Calculated properties

Within HSE03, Mn2 Si2 Sr1 [No. 69] is found to have a theoretical band-gap energy of 0.00 eV.
Within DFT (PBEsol), Cu2 Hf1 S1 Se2 [No. 12] is found to have a lowest optical phonon frequency at Γ (imaginary shown as negative) of 40.50 cm^-1.
Ni3 Si2 Zn1 [No. 191] was studied in WC, where its electronic DOS in a window of about ±0.4 eV centered on the Fermi energy equals 0.421 states/eV per atom.
The (11-20) face of As2 Ga3 In1 N2 [No. 156] (7.2 Å thick film) was studied in hybrid DFT (HSE06), where its theoretical direct gap Eg,dir equals 1.203 eV.
Hf_Zr in Ge2 Mo1 Zr2 [No. 127] (1 out of 12) was studied in optB88-vdW (remark: doubtful: it includes the strain energy of another functional's geometry), where its energy of substitution equals 0.20 eV.
Within v2-sregTM, the (100) face of Ga3 In1 [No. 139] (10.2 Å thick film) is found to have a work function Φ of 4.20 eV.
Within hybrid DFT (HSE06), the (110) surface of Ru4FeIr4 [I4/mmm] (11.3 Å film) is found to have a theoretical band-gap energy of 0.00 eV.
Neutral Al_Sc (site 2 of 2) in Al2 In1 N6 Sc3 [No. 164] (calculated in a cell of 48 atoms) was studied in TPSSh, where its theoretical widest band gap in the vicinity of the Fermi level equals 2.065 eV and its theoretical HOMO-LUMO energy gap ΔEHL equals 2.065 eV.